Calculated properties

formula, symmetry, system, functional, result
vacancy-ordered double perovskite Rb₂HfBr₆, -, -, r2SCAN+rVV10, highest hole effective mass in any crystal direction 1.48 m₀; vertical energy spacing from the valence band edge to the next band below 0.00 eV; minimum interband spacing to the next-higher band over near-edge electron states 0.00 eV; minimum energy spacing between the highest and second-highest valence bands near the band edge 0.00 eV; abs(Ec↑ − Ec↓) 0.00 eV; energy separation between the VBM and the opposite-spin valence band edge 0.00 eV
BaBi₄GeI₄, "P2/m, #10", -, r2SCAN+rVV10, mean atomic volume 41.0 Å^3/atom
Zr₆PtBi₂, "P6̄2m, #189", -, r2SCAN, resistivity ρ at 300 K 50.5 μΩ·cm
Cs2HgO2, I4/mmm, -, HSE06, computed direct band gap 3.63 eV
InSb₃Te₂, "P3̄m1, #164", -, r2SCAN+rVV10, "solar absorptance of a flat surface 18 %; quasi-static Q_LSPR (−ε1/ε2) at 633 nm 1.11; R(633 nm) 81 %; T_vis (daylight, 10 nm thick film) 14 %; ΔR between polarizations at 633 nm 1 points; mean imaginary relative permittivity ε″ due to interband transitions in the 800–2500 nm range 113.9"
KInBr₃, "R3̄, #148", -, optB86b-vdW, density ρ 3.63 g/cm3
LaIr2B2, I4/mmm, -, PBEsol, computed band-gap energy 0.00 eV
Li₇N₂H, "R3̄m, #166", -, r2SCAN, density ρ 1.21 g/cm3; signed distance to the hull of all other phases (positive above) 35 meV/atom
Al₂TeO₆, "P4₂/mnm, #136", -, an optimally tuned hybrid (PBE-based), optimally tuned αSR 29.6 %; second central moment of the Wannier function used in the tuning procedure 0.83 Å²
Au3NbTe4, P-43m, "temperature: 300, bands: hse06, carriers: electrons, doping: 19", "strained cells' levels (r2SCAN, without spin-orbit coupling)", conduction-band deformation potential 1.5 eV
PbFCl-type CaBrF, P4/nmm, -, r2SCAN+rVV10, formation energy from the elements -3.33 eV per atom
KLiSiF₆, "P3̄1c, #163", -, r2SCAN+rVV10, static relative permittivity 4.5